First-principles data

- CoFe (R-3m): GGA-PBE DOS within ~0.2 eV of EF 1.086 states/eV per atom, average Fermi velocity 2.870 10⁵ m/s, spin polarization near the Fermi level -64.30 %, maximum local spin moment 2.488 Bohr magnetons; vs measured: CoFe (Pm-3m): ordered moment = 2.9 μB (for Fe)
- Mo₄Ta₃Ti (Cmm2), +1% biaxial strain in the (010) plane: LAK DOS within ~0.2 eV of EF 0.901 states/eV per atom
- Cu₅Pt (P3̄m1): GGA-PBEsol DOS within ~0.2 eV of EF 0.327 states/eV per atom
- CsCl-type FeV, on the lattice of VRu: WC DOS within ~0.2 eV of EF 1.219 states/eV per atom, average Fermi velocity 2.951 10⁵ m/s, spin polarization near the Fermi level 56.90 %, maximum local spin moment 1.382 Bohr magnetons; vs measured: unstrained FeV (Pm-3m): ordered moment = 0.91 μB (for Fe, ordered alloy, average Fe moment)
- PtBi2 (P-3m1), started as C2/m: rSCAN DOS within ~0.2 eV of EF 0.606 states/eV per atom
- VN (P6₃/mmc), -1% biaxial strain in the (0001) plane: rSCAN DOS within ~0.2 eV of EF 0.431 states/eV per atom, average Fermi velocity 2.806 10⁵ m/s
- BiSn (I4̄m2), +2.4% biaxial strain in the (100) plane: GGA-PBEsol DOS within ~0.2 eV of EF 0.536 states/eV per atom, average Fermi velocity 11.57 10⁵ m/s, ⟨σ∥⟩ (tension positive) 0.672 GPa
- ReTiS₃Se (P3m1), at 6 GPa: rev-vdW-DF2 DOS within ~0.2 eV of EF 0.747 states/eV per atom
- Pb3Si (R3m): r²SCAN DOS within ~0.2 eV of EF 0.224 states/eV per atom
- TaVWN3 (Amm2), +1.2% uniaxial strain along [001]: LDA DOS within ~0.2 eV of EF 0.417 states/eV per atom
- CoB (Pnma): r²SCAN (remark: doubtful) DOS within ~0.2 eV of EF 0.152 states/eV per atom
- omega-phase Zr: rSCAN DOS within ~0.2 eV of EF 0.865 states/eV per atom
- ReMoS₂Te₂, free-standing 2D crystal: GGA-PBE DOS within ~0.2 eV of EF 0.491 states/eV per atom
- Co₄MoNb (F4̄3m), -3.6% biaxial strain in the (001) plane: PW91 DOS within ~0.2 eV of EF 1.656 states/eV per atom
- WNbAs₂P₂ (Cm), +3% uniaxial strain along [001]: GGA-PBEsol DOS within ~0.2 eV of EF 0.406 states/eV per atom, strain energy 9.734 meV atom⁻¹, longitudinal stress in uniaxial tension (+) or compression (−) 6.558 GPa
- Co₂CaGe₂ (I4/mmm): GGA-PBE DOS within ~0.2 eV of EF 0.450 states/eV per atom
- PtIrAgCu (P3m1): LDA DOS within ~0.2 eV of EF 1.196 states/eV per atom, average Fermi velocity 2.863 10⁵ m/s, maximum local spin moment 0.000 Bohr magnetons
- Hg₂SeTe (R3̄m), on the lattice of Cd2SeTe: vdW-DF DOS within ~0.2 eV of EF 0.610 states/eV per atom, average Fermi velocity 4.810 10⁵ m/s
- Ni₄PtFe₅ (P4/mmm), +3.6% shear strain between [100] and [001]: GGA-PBEsol DOS within ~0.2 eV of EF 0.655 states/eV per atom, spin polarization near the Fermi level -44.36 %, maximum local spin moment 2.633 Bohr magnetons, strain energy 6.469 meV atom⁻¹, shear component of the stress tensor 5.031 GPa
- Nb₂AsP (Imm2): WC (remark: doubtful) DOS within ~0.2 eV of EF 0.172 states/eV per atom, average Fermi velocity 3.123 10⁵ m/s
- SnCuAg₂ (P2₁/m), +1% uniaxial strain along [001]: LDA (VWN) DOS within ~0.2 eV of EF 0.249 states/eV per atom
- MoYSi (P4/nmm), on the lattice of YMnSi: RPBE DOS within ~0.2 eV of EF 0.947 states/eV per atom
- Al₂RhIr (P4/mmm), +1% biaxial strain in the (001) plane: r²SCAN DOS within ~0.2 eV of EF 0.264 states/eV per atom, average Fermi velocity 4.523 10⁵ m/s, strain energy 3.351 meV atom⁻¹, ⟨σ∥⟩ (tension positive) 4.036 GPa
- In₂NiCo₃ (Amm2): GGA-PBE DOS within ~0.2 eV of EF 1.321 states/eV per atom, spin polarization near the Fermi level -65.17 %, maximum local spin moment 1.471 Bohr magnetons
- TiWO₄ (Cmmm), +1% biaxial strain in the (010) plane: GGA-PBEsol DOS within ~0.2 eV of EF 0.609 states/eV per atom, strain energy 4.241 meV atom⁻¹, ⟨σ∥⟩ (tension positive) 6.131 GPa
- orthorhombic PtGe, +2% uniaxial strain along [010], other dimensions held: GGA-PBE DOS within ~0.2 eV of EF 0.289 states/eV per atom, strain energy 3.836 meV atom⁻¹, longitudinal stress in uniaxial tension (+) or compression (−) 3.664 GPa
- In3Ag5 (Pm): GGA-PBEsol DOS within ~0.2 eV of EF 0.271 states/eV per atom
- SnBaAg₂S₄ (C2/m), on the lattice of Ag2PbSnS4: r²SCAN (remark: doubtful: the average over energy may be far from the value at the Fermi level itself, and can even change the other way) DOS within ~0.2 eV of EF 0.202 states/eV per atom
- Mo₃TiCN₃ (P3m1), +1.6% biaxial strain in the (0001) plane, other dimensions held: r²SCAN DOS within ~0.2 eV of EF 0.334 states/eV per atom, strain energy 12.09 meV atom⁻¹, ⟨σ∥⟩ (tension positive) 11.82 GPa
- ReNbS₂Se₂ (P6̄m2), +1.5% biaxial strain in the (0001) plane: PBE+D3(BJ) DOS within ~0.2 eV of EF 0.717 states/eV per atom, strain energy 5.800 meV atom⁻¹, ⟨σ∥⟩ (tension positive) 3.248 GPa
- ZrN (P6₃/mmc), +1% uniaxial strain along [0001], other dimensions held: PBEsol+SOC DOS within ~0.2 eV of EF 0.399 states/eV per atom, average Fermi velocity 4.517 10⁵ m/s
- BiSn₂Ni₆Sb (Pmm2): LDA DOS within ~0.2 eV of EF 0.538 states/eV per atom